orthorhombic B3As2Sb (Imm2), under uniaxial strain of +3% in the [010] direction, other dimensions fixed | DFT (r2SCAN) | energy relative to the unstrained cell 11.81 meV/atom | uniaxial stress, positive in tension 8.140 GPa
Na2LiRhCl6 (R3), +1.6% uniaxial strain along [0001] | vdW-DF | energy relative to the unstrained cell 0.447 meV/atom | uniaxial stress, positive in tension 0.361 GPa
rhombohedral Ba4N2HI (R-3m), under uniaxial strain of +0.75% in the [0001] direction | AM05 | energy relative to the unstrained cell 0.260 meV/atom | uniaxial stress, positive in tension 0.401 GPa
α-bismuth oxide (P2_1/c), +1.6% (001) biaxial strain | CHGNet 0.3.0+D3(BJ) (machine-learned potential) (remark: doubtful: it relaxed to a cell whose proportions differ from the given one's by over 8%) | energy relative to the unstrained cell 2.157 meV/atom | mean in-plane stress, positive in tension 1.268 GPa
tetragonal NaLiSrSiO4 (I-4), -2% (001) biaxial strain | vdW-DF2 | energy relative to the unstrained cell 4.292 meV/atom | mean in-plane stress, positive in tension -2.596 GPa
monoclinic K2NaInI4 (P2/m), under uniaxial strain of +1.5% in the [010] direction | DFT (r2SCAN) | energy relative to the unstrained cell 0.367 meV/atom | uniaxial stress, positive in tension 0.187 GPa
rhombohedral ordered In0.6Al0.4P0.4Sb0.6 (R3m), -3% (0001) biaxial strain | DFT-PBEsol | energy relative to the unstrained cell 19.23 meV/atom | mean in-plane stress, positive in tension -3.731 GPa
tetragonal Ba2HFI2 (P-4m2), under uniaxial strain of +0.8% in the [110] direction | DFT-PBEsol | energy relative to the unstrained cell 0.275 meV/atom | uniaxial stress, positive in tension 0.398 GPa